Simulation summary

Q: What does r2SCAN give for TiTa2Sb (P42/mmc, no. 131) (on the lattice of TiV2Sb)?
A: The theoretical E_gap is 0.0 eV.